Simulation summary

With r2SCAN+rVV10//rev-vdW-DF2, we obtain for the elementary step Rh(CH2CHCH2)(CH2CCH2)* → Rh(CH2CHCH2)* + CH2CCH2* on Si-terminated RhSi(011) in the MnP structure (b < a < c setting) (remark: this method puts whole depositions too far uphill) a surface reaction energy ΔE, each adsorbate in its own cell of 0.00 eV. Calculations on the etch step *MoO2Cl + *Cl → MoO2Cl2(g) (the Mo is an adatom, and takes Cl from the terrace) on Mo(110) with a terrace Cl density of 5.4 per nm² (A = 1.12 nm² per surface cell) with r2SCAN+rVV10 (remark: not checked against measurements; the initial surface has a lower form) yield a ΔE to the separated products of 4.79 eV and a reaction energy to the adsorbed products, before desorption of -0.21 eV.